First-principles data

With LAK on r2SCAN geometries, we obtain for an In atom (bonded to 6 O at 2.03 to 2.26 Å) in InGaZnO$_4$ in the amorphous state (defect-free, quenched sample 5) (remark: such values missed their lab check, which had only other elements; a learned potential made the glass) a quadrupole coupling C_Q of ¹¹⁵In of -205 MHz.